PET-OMat-S (machine-learned potential) predicts that a neutral B interstitial in MoP in P3m1 (36-atom cell, P-rich) has an E_form of 2.39 eV. AM05 gives TiSi₃C₄ in P3m1, No. 156 a calculated direct gap Eg,dir of 1.335 eV. r²SCAN predicts that zircon-type ZrSiO₄ has a calculated direct gap Eg,dir of 5.459 eV. PET-OMat-S (machine-learned potential) predicts that a neutral N vacancy (next to 6 Sc) in Sc2AlN3 in P-3m1 (24-atom cell, from the pure elements) has an E_form of 4.09 eV. r²SCAN+rVV10 gives PbSnO₂ in I-4m2, No. 119 a calculated direct gap Eg,dir of 0.615 eV. GGA-PBEsol predicts that CaCdGeP₂(11-20) surface in P6₃mc, No. 186 (4.0 Å thick) has a nearest-neighbor distance averaged over all atoms of 2.435 Å, a distance between the top and bottom atomic planes of the slab of 2.467 Å and a closest atom–atom distance of 2.260 Å. PBEsol+D3(BJ) predicts that MgBe₃O₄(010) surface in Cm, No. 8 (7.1 Å thick) has an electron affinity χ of 1.64 eV. PBE+U gives Pb₃Hf₂TiO₉ in P3m1, No. 156 (remark: doubtful) a directional harmonic mean hole mass ⟨1/mh*⟩⁻¹ of 0.669 m0. LDA predicts that a two-dimensional crystal of Ge₄SSeTe₂ in Pm, No. 6 (2-layer) (remark: doubtful: the gap is so narrow that the bands may be inverted) has a me* of 0.16 m0. MACE-MPA-0 (machine-learned potential) predicts that In₄AlGa₃O₁₂ in R3, No. 146 has an enthalpy of formation of -1.95 eV atom⁻¹. GGA-PBE gives AlInGa₄Sb₆ in Cm, No. 8 an enthalpy of formation of -0.15 eV atom⁻¹. r²SCAN predicts that Cs₂PtC₂(11-20) surface in P-3m1, No. 164 (11.5 Å thick) has an electron affinity χ of 0.75 eV.